According to r2SCAN, SrPd₂Ag (R3̄m) has a shear modulus μ of 33.3 GPa, a Young's modulus (Y) of 88.9 GPa, a Poisson ratio (ν) of 0.34, a crystal density of 8.38 g/cm3, a bulk modulus of 90.1 GPa and a universal anisotropic index of 0.39.